Simulation summary

With r²SCAN+rVV10, we obtain for the ligand transfer O* + BF3 → O-BF2* + F*, which hands F to a top Ga atom (originally bonded to 3 O) on clean β-Ga2O3(010) (surface unit cell of 1.37 nm²) (remark: the surface is metastable, as it has a lower form) a fluorine-gallium distance in the transition-state geometry, for the bond that forms of 1.79 Å, a boron-oxygen distance in the transition-state geometry, for the bond that forms of 1.37 Å, a r(B-F) at the TS, bond broken of 2.13 Å and a lower bound on the imaginary frequency of the transition state of 146 1/cm.